Computed values

A Bi-for-Al substitution in cubic ordered In0.75Al0.25As (P-43m, No. 215) (ordered alloy) was studied in HSE06 hybrid DFT, where its emission linewidth at 300 K for hole capture by the 0 charge state equals 0.19 eV.

Within DD-RSH-CAM, a Pt-for-B substitution in monoclinic Al7BN8 (Cm, No. 8) (ordered alloy) is found to have an emission FWHM at 300 K for electron capture in charge state 0 of 0.59 eV.

A W interstitial in rock salt lead selenide (Fm-3m, No. 225) was studied in HSE06 hybrid DFT (remark: a lower state may be missing; this method missed its lab check on levels), where its emission linewidth at 300 K for hole capture by the +3 charge state equals 0.26 eV.

Within DD-RSH-CAM, As on Se's site in MgZn7Se8 (F-43m) (an ordered alloy, on the 16e site with 4 Zn neighbours at a mean 2.47 Å) (remark: a charge may not be stable; this method missed its lab check on levels) is found to have an emission FWHM at 300 K for electron capture in charge state 0 of 0.38 eV.

Within DD-RSH-CAM, a Cr-for-In substitution in cubic ordered In0.25Al0.75As (P-43m, No. 215) (ordered alloy) (remark: this method missed its lab check on levels) is found to have an emission FWHM at 300 K for electron capture in charge state 0 of 0.26 eV.

Within HSE06 hybrid DFT, a W-for-Si substitution in zircon (ZrSiO4) is found to have an emission linewidth at 300 K for hole capture by the +1 charge state of 0.79 eV.

Within DD-RSH-CAM, Au on Mg's site in MgZnSe2 (P-4m2) (an ordered alloy) (remark: a lower state may be missing; this method missed its lab check on levels) is found to have an emission FWHM at 300 K for electron capture in charge state 0 of 0.30 eV.

A vanadium-for-Al substitution in cubic ordered Ga0.75Al0.25P (P-43m, No. 215) (ordered alloy) was studied in DD-RSH-CAM (remark: this method missed its lab check on levels), where its emission linewidth at 300 K for hole capture by the -1 charge state equals 0.27 eV.